With r²SCAN, we obtain for Sr2PbZrO6 (Fm-3m, #225) a unit-cell edge length a of 8.376 Å, a ρ of 6.439 g cm⁻³, a mean NN distance of 2.248 Å, a minimum first-shell distance around Pb of 2.126 Å and a longest Pb bond length in the first coordination shell of 2.126 Å. With LDA, we obtain for B2Te5 (I4/m) an E_form of 0.24 eV/atom.